bare Ag(111), ordered monolayer of the carboxylic acid C3H6O2 (R-COOH → RCOO* + ½ H2, R = ethyl), 4.63 molecules per nm², 1 per cell / r2SCAN+rVV10 on rev-vdW-DF2 geometries (remark: not checked against measurements) / average reaction energy per adsorbate (uncoated surface and gas as reference, negative = favourable) -0.57 eV / bare-substrate work function 4.53 eV
aqueous cleavage of the Ge-Ge bond of Ge(OGeH3)(GeH3)2-GeH3 (a cluster model of germanium under its native oxide) by water, 3 further explicit waters, in pure water, associative path / ωB97M-V/SMD//B3LYP-D4 (remark: this method missed its lab check; ωB97M-V's barriers for Ge and SiGe are far above those from measured etch rates) / activation free energy at 25 °C (largest rise from the reactants or any earlier minimum) 142.4 kJ/mol / log10 of the pseudo-first-order Eyring rate constant per bond in s⁻¹ at 25 °C in pure water -12.2
α-Al2O3 (R-3c), Zn on Al's site next to Zr on Al's site, charge +1, spin 1/2, about C1 symmetry, nucleus: Al with 6 O at 1.85 to 1.96 Å, 1.93 Å from the atom with the most spin / DD-PBE0 on HSE06 geometries (remark: the isotropic part lacks core polarization) / a_iso(²⁷Al) -15.4 MHz / b(²⁷Al) = (A∥ − A_iso)/2 0.93 MHz
wurtzite gallium mononitride, gallium-site manganese next to gallium-site aluminum (Mn_Ga–Al_Ga), charge +1, spin 3/2, about C1 symmetry, nucleus: N with 1 Mn at 1.88 Å and 3 Ga at 2.00 to 2.01 Å, 1.88 Å from the atom with the most spin / HSE06 / ¹⁴N A-tensor eigenvalue of smallest magnitude -0.72 MHz / nitrogen-14 hyperfine interaction tensor eigenvalue with the middle absolute value -2.20 MHz / principal ¹⁴N hyperfine coupling constant of largest magnitude -8.98 MHz / core spin-polarisation contribution to the ¹⁴N Fermi contact term 2.12 MHz
NH3* + F* -> NH2* + HF* on Mo/Si-terminated tetragonal MoSi2 (110) / optB88-vdW//rev-vdW-DF2 (remark: the same calculation in rev-vdW-DF2 missed its lab check) / activation energy relative to the separately adsorbed reactants 1.30 eV
amorphous In-Ga-Zn-O (In:Ga:Zn = 3:2:1), In atom (bonded to 6 O; 3.84 Å from the defect) at an O vacancy holding one H (charge +1; as H on metal; the missing O was bonded to 1 Ga and 3 Zn; nearest metals Ga at 1.8 Å, Zn at 2.1 Å, Zn at 2.4 Å, Zn at 2.5 Å and In at 3.2 Å) / HSE06 on r2SCAN geometries (remark: such values missed their lab check, which had only other elements; a learned potential made the glass) / ¹¹⁵In quadrupole coupling C_Q (eQV_zz/h) 272 MHz
amorphous Sc2O3, one N2 molecule, at one cell's lowest site, centred 1.81 Å from the nearest atom of the undisturbed glass, closest contact N to Sc 2.25 Å / r2SCAN on r2SCAN+rVV10 geometries (remark: not checked against measurements; a learned potential made the glass; bonds of the glass change; for the intact gas, which may also react with the glass) / solution energy E_sol (gas-phase reference, negative = bound) 2.50 eV
amorphous In-Ga-Zn-O (In:Ga:Zn = 3:1:1), O atom (neighbours Ga at 1.88 Å (which has 4 O), Zn at 2.14 Å (4 O), In at 2.14 Å (5 O), In at 2.18 Å (6 O); 2.6 Å from the defect) at an O vacancy (charge 0; the missing O was bonded to 2 In and 2 Zn; nearest metals Zn at 1.4 Å, Zn at 1.5 Å, In at 2.4 Å, In at 2.6 Å and Zn at 3.6 Å), 1 eV broadening, energy scale calibrated to ZnO's measured peak / r2SCAN with half a core hole (remark: not checked against measurements; a learned potential made the glass) / O K-edge σ_abs at peak 1 of 2 1.11 Mb / σ_abs at O K-edge peak 2 of 2 1.09 Mb
cubic molybdenum (Im-3m), freestanding 4.91-nm-thick (110)-oriented thin film, 22 atomic layers, 300 K, current along [1-1-1], by projection on atomic spheres / r²SCAN / G_surf/G_total (ballistic, surface states having over 75% of their weight within 5 Å of the surface) 10 %
amorphous In-Ga-Zn-O (In:Ga:Zn = 1:4:1), In atom (bonded to 6 O; 3.64 Å from the defect) at an O vacancy (charge +2; the missing O was bonded to 2 Ga and 1 Zn; nearest metals Zn at 2.0 Å, Ga at 2.4 Å, Ga at 3.0 Å, Zn at 3.5 Å and In at 3.6 Å) / r²SCAN (remark: not checked against measurements; a learned potential made the glass; without the cell's charged background, about 0.2 eV higher per unit of positive charge; with the core hole its sign may differ) / In 1s XPS binding energy shift (initial-state approximation) referenced to the mean of all In sites in the defect-free film -0.30 eV / ΔEB(In 1s, initial state) with respect to the same site in the defect-free cell 0.02 eV
(111) face of bare gold, ordered monolayer of the carboxylic acid C7H5F9O2 (R-COOH → RCOO* + ½ H2, R = 1H,1H,2H,2H-perfluorohexyl), 3.43 molecules per nm², 1 per cell / r2SCAN+rVV10 on rev-vdW-DF2 geometries (remark: this kind of calculation missed its lab check; such changes were mostly too negative; without the herringbone reconstruction) / ΔΦ 1.14 eV
glassy GeSe2, reaction Ge-Se + HF → Ge-F + H-Se of one molecule with one Ge-Se bond, at one 2.56 Å bond picked for a low transition state, with the attacked Ge bonded to 2 Se, and the leaving Se to 2 Ge at an angle of 111° to the bond / r2SCAN+rVV10 (remark: barely checked against measurements; a learned potential made the glass; other bonds change too; probably about 0.2 eV too low, to judge by coupled cluster on molecules) / energy of the activated complex relative to the free gas and the bare glass 0.35 eV / ΔE‡ relative to the molecule's lowest minimum beside the bond 0.50 eV